First-principles data

1. a single Ag adatom on Ti(0001) under 3% of biaxial compression: RPBE (remark: not checked against measurements; a barrier under about 0.01 eV isn't resolved; the program warned about an electronic state; the clean slab's structure differs between functionals) ΔE_hop, easy direction 0.005 eV
2. a single Sn adatom on monolayer h-BN: rev-vdW-DF2 (remark: the same calculation in r2SCAN+rVV10 missed its lab check on barriers) ΔE_hop, easy direction 0.195 eV
3. a single Mg adatom on Cu(111): r2SCAN+rVV10 (remark: this method missed its lab check on barriers) ΔE_hop, easy direction 0.023 eV
4. one Pt adatom on strained Au(111) (ε_xx = ε_yy = +3%): PBEsol (remark: not checked against measurements) ΔE_hop, easy direction 0.226 eV, adatom–surface atom exchange barrier, E_ex 0.591 eV